* alpha-CsPbI3 [Pm-3m]: GW (G0W0 from PBE) calculated band gap 2.16 eV
* ScBi₂FeO₆ [R3]: PBE largest atomic spin magnetic moment 3.880 μB
* TiHf₂NbO₈ [P2]: PBEsol ΔHf -3.23 eV atom⁻¹
* Hf2Zr2Se5Te3 [Pm], -1.2% biaxial strain in the (100) plane: LDA mean density of states in a window of roughly ±0.4 eV centred on EF 0.240 states/eV per atom
* CuBiF4 [Cmmm]: r²SCAN volume per atom 15.3 Å3/atom
* NbSSe [P-6m2], (0001) plane strained biaxially by +1.5%: vdW-DF2 (remark: doubtful) mean density of states in a window of roughly ±0.4 eV centred on EF 0.726 states/eV per atom
* InGaAlAs₃ [P3m1]: GFN1-xTB (tight binding) (remark: without LO-TO splitting) maximum zone-center phonon frequency (no LO-TO splitting) 326 cm⁻¹
* anatase TiO₂ [I4₁/amd], (001) plane strained biaxially by +2%: PET-MAD-S 1.6 (machine-learned potential) energy relative to the unstrained structure 8.056 meV per atom, mean in-plane stress (negative in compression) 5.653 GPa
* FePtPdNi [Pmm2], +3.6% (001) biaxial strain, out-of-plane dimension fixed: MACE-MPA-0 (machine-learned potential) energy relative to the unstrained structure 44.00 meV per atom, mean in-plane stress (negative in compression) 12.95 GPa
* Pb₂CdSeTe₂ [I4mm], (001) plane strained biaxially by +3%: PET-MAD-S 1.6 (machine-learned potential) energy relative to the unstrained structure 15.47 meV per atom, mean in-plane stress (negative in compression) 2.445 GPa
* TiS₂ [P-3m1], -1.2% strain applied along the [1-100] axis: PBE+D3(BJ) strain averaged over the two transverse directions 0.223 %
* InScZnO4 [R3m]: MACE-MPA-0+D3(BJ) (machine-learned potential) volume per atom 12.8 Å3/atom
* GeSnS₂Se₂, freestanding sheet: HSE06 ionization potential (IP) 6.29 eV
* BaCaTi2O6 [P4/mmm], +1% uniaxial strain along [110]: B3LYP calculated minimum vertical band gap 3.795 eV
* Al4Se3S [P3m1]: PBE+D3(BJ) mh* (harmonic average over directions) 0.462 m_e, polycrystalline shear modulus in the Voigt-Reuss-Hill approximation 18.79 GPa, Young's modulus E in the Hill approximation 47.03 GPa, elastic stiffness coefficient c11 97.06 GPa, elastic stiffness coefficient c12 25.75 GPa
* W₂MoSi₆ [C222], (001) plane strained biaxially by +0.5%: PBE distance from Si to its farthest first-shell neighbor 2.712 Å, out-of-plane strain normal to (001) -0.326 %
* Li₃BiS₃ [R3c]: PBEsol volume per atom 19.3 Å3/atom
* GaBP2 [P3m1]: PBEsol lattice constant a 3.492 Å, unit cell dimension c 5.914 Å, D_calc 3.788 g/cm3, average nearest-neighbor distance 2.077 Å, minimum first-shell coordination distance d_min of B 1.976 Å, distance from B to its farthest first-shell neighbor 2.105 Å
* Ba₃Zr₂TiO₉ [P4/mmm], -0.5% strain applied along the [110] axis: PBEsol energy relative to the unstrained structure 0.295 meV per atom, σ (uniaxial, tension positive) -1.255 GPa
* InGaN₂ [P4/mmm], P = 5 GPa: TPSS volume per atom 11.2 Å3/atom
* Zr₈Co₃Cu [C222]: PBE volume per atom 18.5 Å3/atom
* NbCo₆Ge₃Si₃ [P6mm]: MACE-MPA-0 (machine-learned potential) bulk elastic modulus 188 GPa
* WMoSe₄ [P-6m2], P = 4 GPa: rev-vdW-DF2 volume per atom 19.2 Å3/atom
* MgAl₂ [P-3m1], with the lattice vectors of CdAl₂: LDA (remark: doubtful) mean density of states in a window of roughly ±0.2 eV centred on EF 0.354 states/eV per atom
* GeSc4Te7 [P-3m1]: optB88-vdW Debye temperature from elastic constants 227.8 K
* BaSrNBr [R3m]: SevenNet-l3i5 (machine-learned potential) ΔHf -1.29 eV atom⁻¹
* Ga2B2N3As [Pmm2], at 2 GPa: rev-vdW-DF2 calculated minimum vertical band gap 1.174 eV
* Mn₃NiO [P4/mmm]: PBEsol D_calc 7.418 g/cm3, average nearest-neighbor distance 2.031 Å, lattice constant a 3.727 Å, unit cell dimension c 3.859 Å, O-site bond length averaged over the 6 nearest neighbours 1.886 Å
* GaAl₂PAs₂ [Cm]: GFN1-xTB (tight binding) softest optical mode frequency at q = 0 (negative if unstable) 66.11 cm⁻¹
* Co₂Ni₂Cu₄Al₇ [P3m1], (0001) plane strained biaxially by -2.4%: MACE-MPA-0 (machine-learned potential) volume per atom 13.6 Å3/atom
* LiO3Cl [Pnma]: PBEsol calculated band gap 4.83 eV
* K2S [Fm-3m]: PET-OMat-S (machine-learned potential) (remark: without LO-TO splitting) maximum zone-center phonon frequency (no LO-TO splitting) 154 cm⁻¹